Simulation summary

Formula	Space group	System	Method	Near-Fermi-level density of states (DOS, window half-width ≈ 0.2 eV) [states/eV per atom]	Average Fermi velocity [10⁵ m/s]
orthorhombic LuTiNbAl	Pmm2, orthorhombic	in the LuHfNbAl lattice	LAK	1.057	2.357